1. (110) surface of molybdenum with a 2×1 superstructure of oxygen in threefold hollows at half-monolayer coverage, S atom (in CH3O3S; bonded to 3 O and C) of reacted MeSO3H (split into CH3O3S (on Mo) and H (on O)), adsorbate coverage of 0.89 per nm²: PBEsol ΔSCF on r²SCAN+rVV10 geometries (remark: not checked against measurements; other products may be lower) core-level S 2p3/2 binding-energy shift (relative to S bonded to 3 O and C in gaseous MeSO3H, after adding the adsorbate-free surface's work function) -1.09 eV
2. interstitial F at the Σ7 (321)[-111] symmetric tilt grain boundary in CsCl-type NiAl, 1 solute atom per 0.92 nm²: RPBE (remark: not checked against measurements) ground-state-site segregation energy from an interstitial site in bulk NiAl (negative if energetically favourable) -1.66 eV
3. bixbyite In2O3 (space group Ia-3), interstitial H, charge +1, atom: In with 6 O at 2.08 to 2.68 Å, 3.7 Å from the defect: HSE06 ΔSCF on r²SCAN geometries (remark: such values missed their lab check, which had only other elements) indium 3d core-electron binding energy minus its value at the same site in the defect-free lattice 0.66 eV, In 3d XPS chemical shift vs. the mean of all indium sites in the defect-free crystal 0.67 eV
4. bare Ru(0001), inhibitor layer of 1-octanethiol (bound by OctSH → C8H17S* + ½ H2), 1.57 nm² cell, 0.6 molecules per nm²: r²SCAN+rVV10 average S-Ru bond length to the surface 2.30 angstrom, Bader charge of the largest adsorbed moiety of a molecule, averaged over the molecules -0.32 e, Δμ per cell vs. the uninhibited surface (positive for positive end outward) 0.88 e Å
5. second intermediate state on the reaction path for Si–O bond rupture by HF in water-solvated Si(OH)3-OSiH3 (cluster model for SiO2), 6 further explicit waters, etchant at 1 mol/L, associative path; at this point: adduct: B3LYP-D4/C-PCM length of the Si–O bond to the leaving group 1.911 angstrom, Si–F bond distance (new bond) 1.696 angstrom, angle between the newly bound group and the leaving group at the reaction center 177 deg
6. the gas-phase reaction MgCl(NCO) → MgCl + NCO: r²SCAN-D4//PBE0-D3(BJ) (remark: not checked against measurements) BDE_298 440.6 kJ/mol
7. non-crystalline Ga-Zn oxide of metal composition Ga:Zn = 1:1, O atom (bonded to 2 Ga and 1 Zn; 3.52 Å from the defect) at an O vacancy (charge 0; the missing O was bonded to 2 Ga and 1 Zn; nearest metals Ga at 1.4 Å, Zn at 1.8 Å, Ga at 2.1 Å, Ga at 3.3 Å and Zn at 3.3 Å): r2SCAN (remark: such values missed their lab check; a learned potential made the glass) nuclear quadrupole coupling constant C_Q of ¹⁷O 5.02 MHz, quadrupolar asymmetry parameter η_Q 0.70
8. β-trisilicon tetranitride (space group P63/m), Y_Si center, charge -2, spin 1/2, about Cs symmetry, nucleus: Si with 4 N at 1.71 to 1.74 Å, 4.63 Å from the atom with the most spin: PBEsol on HSE06 geometries (remark: this charge is never the stable one) net unpaired spin inside the atomic Voronoi polyhedron 0.026 electrons
9. aluminium (Al) (space group Fm-3m), cleavage fracture on a (111) plane decorated with In_Al substitutional defects, In coverage 3.63 atoms nm⁻² or 1 per 4 primitive 1×1 cells, no net cell charge, cleavage through a 2.30 Å interlayer gap: PBEsol on rescaled r²SCAN geometries (remark: not checked against measurements) change in work of separation per In solute atom vs. the undoped crystal, without surface relaxation -0.53 eV, critical stress σ_c for rigid cleavage, estimated at the r²SCAN peak-stress opening 10.0 GPa, relative change in peak traction compared with the pure crystal, estimated at the r2SCAN peak opening -17.5 %
10. aluminium nitride (AlN) (space group P63mc), (01-12) face, 18.3 Å WZ slab, stepped termination (2D cell 6.21 Å, 7.96 Å, 67°), N site 1.19 Å inward of one face's outermost atom: r2SCAN (remark: may depend on the slab's thickness) Bader effective charge Q -2.39 e, minimum N-Al distance 1.845 angstrom
11. bare W(110), bis(ethylbenzene)molybdenum adsorbed on a full inhibitor layer of butanal (bound by butanal → C4H7O* + ½ H2; 4.0 per nm²), less one molecule per cell,, 1.48 nm² cell: transition-state theory on rev-vdW-DF2//r²SCAN+rVV10 (remark: not checked against measurements; with estimated vibrations) molecular desorption activation energy from the local Arrhenius slope at 250 °C 0.76 eV, log10 of the rate coefficient for molecular desorption in s⁻¹ at 150 °C 9.3, log10 of the rate coefficient for molecular desorption in s⁻¹ at 250 °C 11.1, log10 of the rate coefficient for molecular desorption in s⁻¹ at 350 °C 12.3
12. amorphous InGaZnO_x (In/Ga/Zn molar ratio 1/3/2), H atom (of a hydroxyl; nearest O at 0.981 and 2.07 Å; its O has Ga at 1.88 Å (which has 4 O), Zn at 1.97 Å (4 O), Zn at 2.39 Å (5 O)) at interstitial H (charge +1; as a hydroxyl; nearest metals Ga at 2.3 Å, Zn at 2.4 Å, Zn at 2.7 Å, Zn at 2.7 Å and Ga at 3.2 Å): LAK on r²SCAN geometries (remark: such values missed their lab check, which had only other elements; a learned potential made the glass) C_Q(²H) 0.247 MHz, quadrupolar asymmetry parameter η_Q 0.08
13. gaseous LaCl3(NHMe2), name: trichloro(dimethylamine)lanthanum: binary-encounter-Bethe (BEB) theory on Hartree-Fock orbitals with an ωB97M-V threshold (remark: not checked against measurements; Hartree-Fock's electronic state may differ from DFT's) peak electron-impact total ionization cross section (TICS) 22.0 Å², incident electron energy at maximum ionization cross section 72 eV
14. methylated amorphous SiO2 with 2.8 × 10¹⁴ Si-CH3/cm² and 1.4 × 10¹⁴ OH/cm² (SiOCH model), reaction O-H* + AlMe2(OiPr) → O-AlMe(OiPr)* + CH4 (AlMe2(OiPr) = isopropoxodimethylaluminium), 1.45 nm² periodic slab, gas held at 10 Pa: transition-state theory on rev-vdW-DF2//r²SCAN+rVV10 (remark: this method missed its lab check on sticking probabilities; one patch of a glass that a learned potential made; the slab may have a lower form; with estimated vibrations) log10 of the net rate per site in s⁻¹ at 150 °C, ignoring competing reactions 1.2, log10 of the net rate per site in s⁻¹ at 250 °C, ignoring competing reactions 0.0, log10 of the net rate per site in s⁻¹ at 350 °C, ignoring competing reactions -0.8, log10 of the net rate per site in s⁻¹ at 450 °C, ignoring competing reactions -1.3
15. 1,3-cyclohexadiene adsorbed on Ir(111), chd: 1,3-cyclohexadiene: detailed balance with unit sticking on rev-vdW-DF2 (remark: this method missed its lab check on binding energies) log10 of the rate constant for desorption in s⁻¹ at 200 °C -7.9, log10 of the rate constant for desorption in s⁻¹ at 300 °C -3.2, log10 of the rate constant for desorption in s⁻¹ at 400 °C 0.0
16. alpha-quartz germanium oxide (space group P3121), B_Ge center, charge +1, spin 1, about C1 symmetry, nucleus: O with 1 B at 1.44 Å and 1 Ge at 1.81 Å, 2.41 Å from the atom with the most spin: DD-PBE0 on HSE06 geometries (remark: a lower, rearranged state exists; the sign means little, as η is near 1) e²qQ/h for ¹⁷O 5.62 MHz